Compound; Case; Method; Remark; Result
monolayer PtS2 on a polar monolayer of CuGaP2Se6; √3×√3 on 1×1 cells, rotated by 30°, the polar layer strained to fit, the polar layer's dipole towards PtS2, which lies on its side with the Cu; r2SCAN+rVV10; "not checked against measurements; the polarity is only the starting one, as the polar layer doesn't keep both"; "valence band offset (PtS2 VBM minus polar-layer VBM) -1.140 eV; valence band maximum of PtS2 relative to the vacuum level below the polar layer -6.147 eV; CBM of PtS2 relative to the CBM of the polar layer -0.107 eV; ECB of PtS2 on the vacuum scale (zero in the vacuum beneath the polar layer) -4.229 eV"
SnS2 monolayer supported on a polar α-In2Se3-like In2Te3 monolayer; cells: 2×2 on √3×√3, twist: 30°, polar layer: strained to match, dipole away from SnS2, sixfold side at the interface; r2SCAN+rVV10; not checked against measurements; "valence band offset (SnS2 VBM minus polar-layer VBM) -1.508 eV; valence band maximum of SnS2 relative to the vacuum level below the polar layer -6.078 eV; CBM of SnS2 relative to the CBM of the polar layer -0.431 eV; ECB of SnS2 on the vacuum scale (zero in the vacuum beneath the polar layer) -4.164 eV"
monolayer HfSe2 on a polar monolayer of α-In2Se3-type Al2Se3; 1×1 on 1×1 cells, the polar layer strained to fit, the polar layer's dipole away from HfSe2, which lies on its sixfold side; rev-vdW-DF2 with spin-orbit coupling; not checked against measurements; "valence band offset (HfSe2 VBM minus polar-layer VBM) 1.050 eV; valence band maximum of HfSe2 relative to the vacuum level below the polar layer -3.698 eV; CBM of HfSe2 relative to the CBM of the polar layer -0.268 eV; ECB of HfSe2 on the vacuum scale (zero in the vacuum beneath the polar layer) -3.419 eV"